Computed values

formula & space group & case & functional & remark & result \\
\hline
monoclinic Cd$_{5}$HgSe$_{3}$Te$_{3}$ (0 1 0) surface & Cm, no. 8 & slab thickness = 20.0 Å & DFT (PBEsol) & - & average nearest-neighbor distance 2.657 Å; height difference between the highest and lowest nuclei in the film 18.58 Å; separation of the closest pair of atoms 2.573 Å \\
monoclinic yttrium aluminum tin silicide (Y$_{2}$Al$_{3}$SnSi) & Cm, no. 8 & (0 1 0) surface plane, slab thickness = 6.2 Å & DFT (PBEsol) & - & average nearest-neighbor distance 2.725 Å; height difference between the highest and lowest nuclei in the film 4.894 Å; separation of the closest pair of atoms 2.517 Å \\
ε-Ag$_{3}$Sn (1 0 0) surface & - & slab thickness = 9.6 Å & DFT (PBEsol) & - & average nearest-neighbor distance 2.903 Å; height difference between the highest and lowest nuclei in the film 7.299 Å; separation of the closest pair of atoms 2.884 Å \\
rock-salt LiCl (0 0 1) surface & - & slab thickness = 5.1 Å & DFT (PBEsol) & doubtful & average nearest-neighbor distance 2.436 Å; separation of the closest pair of atoms 2.436 Å \\
orthorhombic tungsten ruthenium oxide (WRuO$_{4}$) & Cmmm, no. 65 & (1 0 0) surface plane, slab thickness = 13.6 Å & DFT (PBE) & - & average nearest-neighbor distance 1.922 Å; height difference between the highest and lowest nuclei in the film 13.49 Å; separation of the closest pair of atoms 1.791 Å \\
orthorhombic BaSiN$_{2}$ (0 0 1) surface & Cmce, no. 64 & slab thickness = 11.3 Å & DFT (PBEsol) & - & average nearest-neighbor distance 1.960 Å; height difference between the highest and lowest nuclei in the film 10.02 Å; separation of the closest pair of atoms 1.646 Å \\
umangite (Cu$_{3}$Se$_{2}$) & - & (1 0 0) surface plane, slab thickness = 6.2 Å & DFT (PBEsol) & - & average nearest-neighbor distance 2.328 Å; height difference between the highest and lowest nuclei in the film 5.964 Å; separation of the closest pair of atoms 2.307 Å \\
monoclinic GaAlO$_{3}$ (1 0 0) surface & - & slab thickness = 11.8 Å & DFT (PBE) & - & average nearest-neighbor distance 1.863 Å; height difference between the highest and lowest nuclei in the film 9.964 Å; separation of the closest pair of atoms 1.824 Å \\